Simulation summary

We ran HSE06@PBE on In6TeSe2S3 (Cm) (-3.6% uniaxial strain along [100]) and found that its calculated Eg^dir is 1.223 eV.